Computed values

Compound & Symmetry & Theory & Formation energy [eV per atom] \\
\hline
scandium carbodiimide & R$\bar{3}$c, no. 167 & DFT-r2SCAN & -0.9 \\
beryllium diphosphide & C222$_{1}$, no. 20 & DFT-r2SCAN & -0.3 \\
LuBO3 & Cmcm & DFT-r2SCAN & -3.3 \\
Al2 Ge1 Sb4 Zn1 & I$\bar{4}$2m, no. 121 & r2SCAN+rVV10 & -0.1 \\